TaNCl adsorbed on the nitrogen-terminated (10-11) face of epsilon-phase TaN by rev-vdW-DF2 -> smallest bond length between Ta of the adsorbate and N of the surface 1.97 Å, shortest tantalum-tantalum bond from adsorbate to surface 2.87 Å, smallest bond length between N of the adsorbate and Ta of the surface 2.11 Å, tantalum–chlorine bond length in the adsorbate 2.32 Å, tantalum–nitrogen bond length in the adsorbate 1.89 Å